ScHf$_3$N (space group Pmn2$_1$, no. 31), point defect Va$_{\mathrm{N}}$ (q = 0), N-rich conditions by r²SCAN => ΔE$_f$ 4.2 eV
NaBiTeS (space group F$\bar{4}$3m, no. 216), point defect Va$_{\mathrm{Te}}$ (q = 0), Te-rich conditions by r²SCAN+rVV10 => ΔE$_f$ 2.0 eV
Sr$_3$Cd$_2$As$_2$Se$_2$ (space group R$\bar{3}$m, no. 166), point defect Va$_{\mathrm{Se}}$ (q = 0), Se-rich conditions by r²SCAN+rVV10 => ΔE$_f$ 5.2 eV
La$_2$Ir$_2$O$_7$ (space group Pnnm, no. 58), point defect Va$_{\mathrm{O}}$ (q = 0), O-rich conditions by r²SCAN => ΔE$_f$ 2.7 eV
Ca$_6$Cd$_2$As$_2$S$_5$ (space group R$\bar{3}$m, no. 166), point defect Va$_{\mathrm{As}}$ (q = 0), As-rich conditions by r²SCAN+rVV10 => ΔE$_f$ 1.9 eV
AgCrSe2 (space group R3m), neutral Ag vacancy, Ag-rich by r²SCAN+rVV10 => ΔE$_f$ 0.2 eV
Bi$_2$SeS$_2$ (space group R$\bar{3}$m, no. 166), point defect Va$_{\mathrm{Bi}}$ (q = 0), Bi-rich conditions by r²SCAN+rVV10 => ΔE$_f$ 3.0 eV
Li2TiN2 (space group I41/acd), neutral N vacancy, N-rich by r²SCAN => ΔE$_f$ 4.4 eV